First-principles data

Q: What does r²SCAN+rVV10 with HSE06 band edges give for Fm-3m K2Se(111) on R-3m Ba3P2O8(0001)?
A: The valence offset (film less substrate) is 2.18 eV and the conduction offset (film less substrate) is -1.91 eV.

Q: What does r²SCAN+rVV10 with HSE06 band edges give for a film of ZrO2(110) [P2_1/c] on Sc2Si2O7(110) [C2/m]?
A: The valence offset (film less substrate) is 0.501 eV and the conduction offset (film less substrate) is -0.684 eV.

Q: What does r²SCAN+rVV10 with HSE06 band edges give for a film of CaI2(0001) [P-3m1] on BaI2(001) [Pnma]?
A: The valence offset (film less substrate) is -1.20 eV and the conduction offset (film less substrate) is -0.815 eV.

Q: What does r²SCAN+rVV10 with HSE06 band edges give for a film of YF3(010) [Pnma] on SiC(110) [F-43m]?
A: The valence offset (film less substrate) is -5.63 eV and the conduction offset (film less substrate) is 2.46 eV.

Q: What does r²SCAN+rVV10 with HSE06 band edges give for a film of InAs(110) [F-43m] on Y3Al5O12(110) [Ia-3d]?
A: The valence offset (film less substrate) is 3.16 eV and the conduction offset (film less substrate) is -2.79 eV.

Task: estimate the r²SCAN+rVV10 with HSE06 band edges result for a film of SrF2(110) [Fm-3m] on Cu2O(110) [Pn-3m], fit 2.
Answer: valence offset (film less substrate) -4.58 eV and conduction offset (film less substrate) 2.54 eV

Q: What does r²SCAN+rVV10 with HSE06 band edges give for a film of BaO(100) [Fm-3m] on V2MoO8(100) [Cmm2]?
A: The valence offset (film less substrate) is 0.558 eV and the conduction offset (film less substrate) is 1.84 eV.

Q: What does r²SCAN+rVV10 with HSE06 band edges give for P-3m1 MgO2H2(0001) on P-3m1 SrMg2Bi2(0001)?
A: The valence offset (film less substrate) is -5.04 eV and the conduction offset (film less substrate) is 0.939 eV.

Q: What does r²SCAN+rVV10 with HSE06 band edges give for a film of ZnS(110) [F-43m] on CuGaS2(101) [I-42d], fit 2?
A: The valence offset (film less substrate) is -0.779 eV and the conduction offset (film less substrate) is 0.442 eV.

Task: estimate the r²SCAN+rVV10 with HSE06 band edges result for a film of Bi2Al4O9(001) [Pbam] on C(100) [Fd-3m].
Answer: valence offset (film less substrate) -0.473 eV and conduction offset (film less substrate) -1.92 eV

Task: estimate the r²SCAN+rVV10 with HSE06 band edges result for a film of TiO2(110) [P4_2/mnm] on Si3N4(11-20) [P6_3/m].
Answer: valence offset (film less substrate) 0.511 eV and conduction offset (film less substrate) -1.91 eV

Q: What does r²SCAN+rVV10 with HSE06 band edges give for a film of GeSb2Te4(0001) [R-3m] on Sb2Te3(0001) [R-3m]?
A: The valence offset (film less substrate) is 0.128 eV and the conduction offset (film less substrate) is 0.143 eV.